DFT results

[r2SCAN with half a core hole] a-In–Ga–Zn–O with cation ratio In:Ga:Zn = 4:1:1, O atom (neighbours Ga at 1.82 Å (which has 4 O), In at 2.10 Å (4 O), In at 2.14 Å (5 O); 2.39 Å from the defect) at an O vacancy (charge 0; the missing O was bonded to 2 In and 1 Ga; nearest metals Ga at 1.6 Å, In at 1.8 Å, In at 2.5 Å, In at 3.3 Å and In at 3.5 Å) (remark: such values missed their lab check; a learned potential made the glass): O K-edge absorption onset shift relative to the same atom without the defect = -0.40 eV, centre-of-gravity shift of the O K-edge absorption spectrum with respect to the same atom in the defect-free cell = -0.34 eV
[r2SCAN with a full core hole] a-In–Ga–Zn–O with cation ratio In:Ga:Zn = 3:2:1, O atom (of a hydroxyl; neighbours In at 2.16 Å (which has 6 O), In at 2.30 Å (5 O), In at 2.37 Å (6 O); H at 0.979 Å; 0.98 Å from the defect) at interstitial H (charge +1; as a hydroxyl; nearest metals In at 2.5 Å, In at 2.5 Å, In at 2.6 Å, In at 3.1 Å and Ga at 3.3 Å) (remark: such values missed their lab check; a learned potential made the glass): O K-edge absorption onset shift relative to the same atom without the defect = 2.02 eV, centre-of-gravity shift of the O K-edge absorption spectrum with respect to the same atom in the defect-free cell = 1.03 eV
[r2SCAN with a full core hole] a-InGaZnO4 cooled at a rate of 270 × 10¹² K/s, O atom (of a hydroxyl; neighbours Ga at 1.85 Å (which has 4 O), Ga at 1.99 Å (5 O); H at 0.982 Å; 0.98 Å from the defect) at interstitial H (charge +1; as a hydroxyl; nearest metals Ga at 2.3 Å, Zn at 2.5 Å, Zn at 2.6 Å, Ga at 2.6 Å and Zn at 2.8 Å) (remark: such values missed their lab check; a learned potential made the glass; includes a lasting rearrangement of the glass): O K-edge absorption onset shift relative to the same atom without the defect = 1.88 eV, centre-of-gravity shift of the O K-edge absorption spectrum with respect to the same atom in the defect-free cell = 0.83 eV
[LAK with a full core hole on r2SCAN geometries] amorphous oxide of Ga and Zn in the atomic ratio 1:1, O atom (of a hydroxyl; neighbours Ga at 1.86 Å (which has 4 O), Zn at 1.97 Å (4 O); H at 0.986 Å; 0.99 Å from the defect) at interstitial H (charge +1; as a hydroxyl; nearest metals Ga at 2.4 Å, Zn at 2.4 Å, Ga at 2.7 Å, Ga at 2.7 Å and Zn at 2.9 Å) (remark: such values missed their lab check; a learned potential made the glass; includes a lasting rearrangement of the glass): O K-edge absorption onset shift relative to the same atom without the defect = 1.88 eV, centre-of-gravity shift of the O K-edge absorption spectrum with respect to the same atom in the defect-free cell = 0.98 eV
[LAK with a full core hole on r2SCAN geometries] a-In–Ga–Zn–O with cation ratio In:Ga:Zn = 2:1:2, O atom (neighbours Ga at 1.90 Å (which has 4 O), Zn at 2.02 Å (4 O), In at 2.13 Å (5 O), In at 2.32 Å (5 O); 1.67 Å from the defect) at an O vacancy (charge +2; the missing O was bonded to 2 In, 1 Ga and 1 Zn; nearest metals Ga at 1.6 Å, Zn at 2.1 Å, In at 2.6 Å, In at 2.8 Å and Zn at 3.4 Å) (remark: such values missed their lab check; a learned potential made the glass): O K-edge absorption onset shift relative to the same atom without the defect = 0.08 eV, centre-of-gravity shift of the O K-edge absorption spectrum with respect to the same atom in the defect-free cell = -0.08 eV
[r2SCAN with half a core hole] a-In–Ga–Zn–O with cation ratio In:Ga:Zn = 1:1:4, O atom (of those within 4 Å) whose 1s level changes most at an O vacancy (charge +2) (remark: such values missed their lab check; a learned potential made the glass; some sites include a lasting rearrangement of the glass): mean change in the oxygen K-edge X-ray absorption onset energy of the same atom on introducing the defect (4 sites coordinated to 1 Ga and 3 Zn) = 0.30 eV, average defect-induced shift in the absorption onset of the O K edge, same atom with and without the defect, for the 5 absorbing sites bonded to 1 In, 1 Ga and 1 Zn = -0.43 eV, shift of the O K-edge absorption onset relative to the same atom without the defect, mean over the 4 sites bonded to 4 Zn = -0.36 eV, first-moment (centroid) shift ΔE of the O K-edge absorption versus the same atom in the defect-free host, mean for 24 sites = -0.16 eV, shift of the intensity-weighted mean energy of the oxygen K-edge absorption from the same atom's defect-free value, minimum over 24 sites = -1.05 eV, shift in the center of gravity of the O K-edge absorption spectrum relative to the same atom in the defect-free structure, highest value among 24 sites = 0.30 eV
[r2SCAN with a full core hole] a-In–Ga–Zn–O with cation ratio In:Ga:Zn = 10:1:1, O atom (neighbours In at 2.11 Å (which has 5 O), In at 2.15 Å (6 O), In at 2.23 Å (4 O), In at 2.38 Å (6 O); 1.89 Å from the defect) at an O vacancy (charge 0; the missing O was bonded to 3 In; nearest metals In at 2.1 Å, In at 2.2 Å, In at 2.8 Å, In at 3.6 Å and In at 3.6 Å) (remark: such values missed their lab check; a learned potential made the glass; it may ionize in a larger cell; includes a lasting rearrangement of the glass): O K-edge absorption onset shift relative to the same atom without the defect = -0.41 eV, centre-of-gravity shift of the O K-edge absorption spectrum with respect to the same atom in the defect-free cell = -0.04 eV
[r2SCAN with half a core hole] a-In–Ga–Zn–O with cation ratio In:Ga:Zn = 2:2:1, O atom (of a hydroxyl; neighbours Ga at 1.83 Å (which has 4 O), In at 2.18 Å (5 O); H at 0.986 Å; 0.99 Å from the defect) at interstitial H (charge +1; as a hydroxyl; nearest metals Ga at 2.3 Å, Ga at 2.5 Å, Zn at 2.6 Å, In at 2.7 Å and Zn at 3.2 Å) (remark: such values missed their lab check; a learned potential made the glass): O K-edge absorption onset shift relative to the same atom without the defect = 1.17 eV, centre-of-gravity shift of the O K-edge absorption spectrum with respect to the same atom in the defect-free cell = 1.16 eV
[r2SCAN with a full core hole] a-In–Ga–Zn–O with cation ratio In:Ga:Zn = 5:1:6, O atom (of a hydroxyl; neighbours In at 2.12 Å (which has 5 O), In at 2.14 Å (5 O), In at 2.63 Å (6 O); H at 0.991 Å; 0.99 Å from the defect) at interstitial H (charge +1; as a hydroxyl; nearest metals Ga at 2.6 Å, In at 2.7 Å, In at 2.8 Å, In at 2.9 Å and Zn at 3.3 Å) (remark: such values missed their lab check; a learned potential made the glass): O K-edge absorption onset shift relative to the same atom without the defect = 2.20 eV, centre-of-gravity shift of the O K-edge absorption spectrum with respect to the same atom in the defect-free cell = 1.28 eV
[LAK with a full core hole on r2SCAN geometries] amorphous In-Ga oxide (In:Ga = 1:1), O atom (neighbours Ga at 1.86 Å (which has 4 O), In at 2.12 Å (5 O), In at 2.14 Å (5 O); 2.19 Å from the defect) at an O vacancy (charge +2; the missing O was bonded to 1 In and 2 Ga; nearest metals Ga at 1.8 Å, Ga at 2.3 Å, In at 2.5 Å, In at 3.1 Å and In at 3.4 Å) (remark: such values missed their lab check; a learned potential made the glass): O K-edge absorption onset shift relative to the same atom without the defect = 0.54 eV, centre-of-gravity shift of the O K-edge absorption spectrum with respect to the same atom in the defect-free cell = 0.02 eV
[LAK with a full core hole on r2SCAN geometries] amorphous oxide of Ga and Zn in the atomic ratio 5:1, O atom (neighbours Ga at 1.87 Å (which has 4 O), Ga at 1.87 Å (4 O), Zn at 1.97 Å (4 O); 2.53 Å from the defect) at an O vacancy (charge 0; the missing O was bonded to 2 Ga and 1 Zn; nearest metals Ga at 1.4 Å, Ga at 1.6 Å, Zn at 2.3 Å, Ga at 2.8 Å and Ga at 3.2 Å) (remark: such values missed their lab check; a learned potential made the glass): O K-edge absorption onset shift relative to the same atom without the defect = 0.27 eV, centre-of-gravity shift of the O K-edge absorption spectrum with respect to the same atom in the defect-free cell = -0.28 eV
[r2SCAN with half a core hole] amorphous In-Ga-Zn oxide (In:Ga:Zn = 3:1:1), hydroxyl's O at interstitial H (charge +1) (remark: such values missed their lab check; a learned potential made the glass; some sites aren't minima in HSE06; some sites include a lasting rearrangement of the glass): average defect-induced shift in the oxygen K-edge absorption onset over 32 sites, each referenced to the same atom without the defect = 2.07 eV, lowest value over 32 sites of the oxygen K-edge X-ray absorption onset shift, referenced to the same atom without the defect = 1.08 eV, defect-induced shift of the O K-edge XAS onset for the same atom (highest of 32 sites) = 2.67 eV, standard deviation (1σ) of the O K-edge absorption onset shift over 32 sites = 0.34 eV, mean change in the oxygen K-edge X-ray absorption onset energy of the same atom on introducing the defect (5 sites coordinated to 2 In and 1 Zn) = 2.17 eV, shift of the O K-edge absorption onset relative to the same atom without the defect, mean over the 13 sites bonded to 3 In = 2.10 eV
[LAK with a full core hole on r2SCAN geometries] amorphous oxide of In and Zn in the atomic ratio 1:2, O atom (of a hydroxyl; neighbours Zn at 2.05 Å (which has 4 O), Zn at 2.10 Å (5 O), In at 2.30 Å (6 O); H at 0.969 Å; 0.97 Å from the defect) at interstitial H (charge +1; as a hydroxyl; nearest metals Zn at 2.4 Å, Zn at 2.5 Å, Zn at 2.6 Å, Zn at 2.7 Å and In at 2.7 Å) (remark: such values missed their lab check; a learned potential made the glass): O K-edge absorption onset shift relative to the same atom without the defect = 1.84 eV, centre-of-gravity shift of the O K-edge absorption spectrum with respect to the same atom in the defect-free cell = 0.92 eV
[LAK with a full core hole on r2SCAN geometries] a-In–Ga–Zn–O with cation ratio In:Ga:Zn = 2:1:3, O atom (of those within 4 Å) whose 1s level changes most at an O vacancy (charge +2) (remark: such values missed their lab check; a learned potential made the glass; some sites include a lasting rearrangement of the glass): mean change in the oxygen K-edge X-ray absorption onset energy of the same atom on introducing the defect (3 sites coordinated to 3 In and 1 Zn) = -0.30 eV, average defect-induced shift in the absorption onset of the O K edge, same atom with and without the defect, for the 5 absorbing sites bonded to 1 In, 1 Ga and 2 Zn = -0.27 eV, mean change in the oxygen K-edge X-ray absorption onset energy of the same atom on introducing the defect (7 sites coordinated to 1 In and 3 Zn) = -0.25 eV, first-moment (centroid) shift ΔE of the O K-edge absorption versus the same atom in the defect-free host, mean for 30 sites = -0.07 eV, shift of the intensity-weighted mean energy of the oxygen K-edge absorption from the same atom's defect-free value, minimum over 30 sites = -0.61 eV, shift in the center of gravity of the O K-edge absorption spectrum relative to the same atom in the defect-free structure, highest value among 30 sites = 0.57 eV
[r2SCAN with half a core hole] amorphous oxide of Ga and Zn in the atomic ratio 2:1, O atom (of a hydroxyl; neighbours Ga at 1.87 Å (which has 5 O), Ga at 1.98 Å (5 O); H at 0.980 Å; 0.98 Å from the defect) at interstitial H (charge +1; as a hydroxyl; nearest metals Ga at 2.4 Å, Zn at 2.5 Å, Ga at 2.6 Å, Ga at 3.0 Å and Ga at 3.1 Å) (remark: such values missed their lab check; a learned potential made the glass): O K-edge absorption onset shift relative to the same atom without the defect = 1.85 eV, centre-of-gravity shift of the O K-edge absorption spectrum with respect to the same atom in the defect-free cell = 1.32 eV
[r2SCAN with a full core hole] a-In–Ga–Zn–O with cation ratio In:Ga:Zn = 2:3:1, O atom (neighbours Ga at 1.86 Å (which has 4 O), In at 2.13 Å (5 O), In at 2.14 Å (6 O); 3.25 Å from the defect) at an O vacancy (charge +2; the missing O was bonded to 2 In and 1 Ga; nearest metals In at 2.1 Å, In at 2.4 Å, Ga at 2.8 Å, Ga at 3.1 Å and Zn at 3.3 Å) (remark: such values missed their lab check; a learned potential made the glass; includes a lasting rearrangement of the glass): O K-edge absorption onset shift relative to the same atom without the defect = -0.55 eV, centre-of-gravity shift of the O K-edge absorption spectrum with respect to the same atom in the defect-free cell = 0.30 eV